When In on Al's site in wurtzite AlN (space group P63mc) (neutral, 1e20 defects/cm³, averaged over directions) is calculated with r2SCAN + T-matrix and Boltzmann transport (remark: this method missed its lab check), the κ$_{L}$ (300 K, defect mass perturbation only) is 144 W/(m·K) and the lattice thermal conductivity κ$_{L}$ at 300 K including only the force-constant perturbation of the defect is 254 W/(m·K).

We ran ωB97X-D3(BJ) on gaseous W(PF3)3 (name: tris(trifluorophosphine)tungsten) and found that its r(W-P) (center to ligand) is 2.198 Å and its angle subtended at W by two P atoms is 88 deg.

We ran ωB97M-V/C-PCM//B3LYP-D4 on Si–Ge hydrolysis (cluster: SiH(GeH$_{3}$)(SiH$_{3}$)-GeH$_{3}$, model for: SiGe, reagent and solvent: water) (extra explicit H2O: 3, medium: pure water, mechanism: associative) (remark: this method missed its lab check) and found that its G(reactant complex) − G(separated reactants) at 25 °C is 32.9 kJ mol⁻¹, its G$_{rel}$ of the 1st intermediate (adduct, T = 25 °C, referenced to separated reactants) is 128.2 kJ mol⁻¹, its Gibbs energy of the 2nd intermediate with respect to the infinitely separated reactants at 25 °C (bond ruptured, new group attached to the centre) is 127.7 kJ mol⁻¹, its free energy of the third transition state (2 hydrogen transfers) relative to the isolated reactants at 25 °C is 125.7 kJ mol⁻¹ and its ΔG of the product complex vs. separated reactants (25 °C) is -10.9 kJ mol⁻¹.

When atomic O adsorbed on GaN(10-10), with one OH on each top Ga and one H on each top N (coverage 1.01 per nm²) is calculated with HSE06-D3//r2SCAN+rVV10 (remark: not checked against measurements; a bond of the surface opens), the binding energy to the surface (negative if bound) is -2.09 eV and the adsorption energy with respect to 1/2 O$_{2}$(g) is 0.63 eV.

When Sn-doped CaTiO$_{3}$ perovskite (3 Sn replacing Ti per 8 f.u.) (one special quasirandom structure, stress-free, space group P1) is calculated with r2SCAN+rVV10 (remark: not checked against measurements), the average Ca bond length is 2.449 Å, the shortest bond distance involving calcium is 2.300 Å, the effective coordination number of Ca is 7.2, the largest deviation of Ca from its ideal lattice site is 0.34 Å, the average Sn bond length is 2.044 Å and the shortest bond distance involving tin is 2.028 Å.

When ruthenium at the indium position (Ru$_{\mathrm{In}}$) in Al$_{7}$InN$_{8}$ (space group Cm, no. 8) (ordered alloy) is calculated with r2SCAN with HSE06 band edges (remark: less sure for a partly filled d or f shell; an unsure finite-size correction; the host's gap may be too narrow), the (+3/+2) charge transition level above the VBM is 0.32 eV and the (+3/+2) charge transition level below the CBM is 4.21 eV.

When the reaction Hf* + 4 F* + 4 Hhfac(g) → Hf vacancy + Hf(hfac)4(g) + 4 HF(g) at a top Hf atom (originally bonded to 6 F) on amorphous HfOF$_{2}$ (a-HfOF$_{2}$) (simulation cell with a 1.39 nm² cross-section parallel to the surface) is calculated with ωB97M-V//r2SCAN+rVV10 (remark: r2SCAN+rVV10 missed its lab check on which materials etch; one site of one small amorphous model), the overall ΔE per removed atom is 2.09 eV.

When Hf$_{0.5}$Zr$_{0.5}$O$_{2}$ (Pca2₁) doped with Ce at 6.25% of the cation sublattice (Hf$_{15}$Zr$_{15}$Ce$_{2}$O$_{64}$ SQS (one configuration), (111) film, in-plane strain -1% biaxial, single domain, long axis labelled 1, polarization axis labelled 3 with its sense taken from the fluorite parent) is calculated with DFT-LDA (remark: not checked against measurements), the e33 piezoelectric coefficient is -1.86 C/m2, the e31 piezoelectric coefficient is -1.02 C/m2, the e32 piezoelectric coefficient is -1.54 C/m2, the e15 piezoelectric coefficient is -0.08 C/m2 and the e24 piezoelectric coefficient is 0.78 C/m2.